Calculated properties

Within PBEsol, the neutral point defect Ba$_{i}$ in BaPd$_2$As$_2$ (space group P2/m) (30-atom simulation cell) is found to have a mean density of states in a window of roughly ±0.4 eV centred on E$_F$ of 0.404 states/eV per atom.